DFT results

According to r2SCAN+rVV10 with HSE06 band edges, bismuth oxyiodide (001) (P4/nmm)/Bi₂OS₂(001) (P4/nmm) has a valence-band edge of BiOI above that of Bi₂OS₂ of -1.54 eV and a conduction-band edge of BiOI above that of Bi₂OS₂ of -0.464 eV. According to r2SCAN+rVV10 with HSE06 band edges, Pm-3m ScAl3(100) on F-43m ZnS(110) (remark: this method failed a lab check: a barrier's change between two metals on one substrate) has an n-type SBH of 1.03 eV and a p-type SBH of 2.37 eV. According to r²SCAN, WTi₃C (Pm3̄m, No. 221) has a mean atomic volume of 14.4 Å³ per atom. At the r2SCAN with HSE06 band edges level, the silicon(110)–calcium monosilicide interface, with interfacial As (remark: this method failed a lab check: a barrier's change on adding atoms) shows an n-type SBH of 0.466 eV and a p-type SBH of 0.653 eV. According to r2SCAN+rVV10 with HSE06 band edges, P63mc CdS(11-20) on Cmcm Al2TiO5(011) has a valence-band edge of CdS above that of Al₂TiO₅ of 1.91 eV and a conduction-band edge of CdS above that of Al₂TiO₅ of -0.618 eV. According to r2SCAN+rVV10 with HSE06 band edges, titanium dioxide (110) (P4₂/mnm) contacted by ruthenium dioxide (100) (P4₂/mnm), coincidence cell 4 (remark: this method failed a lab check: a barrier's change between two metals on one substrate) has an n-type SBH of 0.667 eV and a p-type SBH of 2.71 eV. At the r2SCAN+rVV10 level, P4/nmm LaOBr(001) on P4/nmm LaSF(001) shows an interface separation energy of 0.666 J/m^2, a closest atomic contact across the interface of 3.13 Å and an interfacial dipole of -0.0983 eV. According to GW (G0W0@r2SCAN), ZrCaO₃ (R3̄, No. 148) (start: r²SCAN) has a computed Eg of 7.35 eV. At the r2SCAN+rVV10 level, OsCoV₂ (P4/mmm, No. 123) (partner: MgO(001)) shows an interfacial adhesion work with MgO(001) computed using r2SCAN+rVV10 of 2.45 J/m^2 and a r2SCAN+rVV10 wetting ratio with MgO(001) of 0.39. At the r2SCAN+rVV10 level, lanthanum scandate (100) (Pnma)/lead telluride (110) (Fm3̄m) shows an interface separation energy of 0.574 J/m^2, a closest atomic contact across the interface of 2.35 Å and an interfacial dipole of -0.484 eV. According to r2SCAN+rVV10 with HSE06 band edges, the calcium zirconate (001) (orthorhombic perovskite type)/tantalum(110) interface has an n-type SBH of 1.45 eV. According to r2SCAN+rVV10, vanadium nitride (100) (Fm3̄m)/magnesium oxide (100) (Fm3̄m), coincidence cell 2 (remark: this method failed a lab check: work of separation) has an interface separation energy of 0.632 J/m^2. At the r2SCAN+rVV10 level, the zirconia(210) (polar orthorhombic hafnia structure)/molybdenum(110) interface (remark: this method failed a lab check: a work of adhesion's change between two substrates) shows a work of interfacial separation per unit area of 1.72 J/m^2, an interfacial work of adhesion (bounded above by 2γ of the metal) of 1.72 J/m^2 and a Young contact angle θY of 119 °. According to r2SCAN+rVV10, tungsten carbide (112̄0) (P6̄m2)/cobalt(0001) (P6₃/mmc) has an interface separation energy of 4.51 J/m^2, a closest atomic contact across the interface of 1.92 Å and a work function of WC minus that of Co of -0.351 eV. According to r²SCAN, the (010) surface of MgHg2ZnS4 (Pmn21) has an ionisation energy of 6.19 eV. At the HSE06 with spin–orbit coupling level, the In₀.₁₈₇₅Ga₀.₈₁₂₅As₀.₀₆₂₅Sb₀.₉₃₇₅/AlAs₁₋ₓSbₓ (x = 0.875) interface grown on GaSb(001) shows a conduction-band edge of AlAs₀.₁₂₅Sb₀.₈₇₅ above that of In₀.₁₈₇₅Ga₀.₈₁₂₅As₀.₀₆₂₅Sb₀.₉₃₇₅ of 0.586 eV, a valence-band edge of In₀.₁₈₇₅Ga₀.₈₁₂₅As₀.₀₆₂₅Sb₀.₉₃₇₅ above that of AlAs₀.₁₂₅Sb₀.₈₇₅ of 0.542 eV, a computed band gap of In₀.₁₈₇₅Ga₀.₈₁₂₅As₀.₀₆₂₅Sb₀.₉₃₇₅ of 0.380 eV and a computed band gap of AlAs₀.₁₂₅Sb₀.₈₇₅ of 1.51 eV.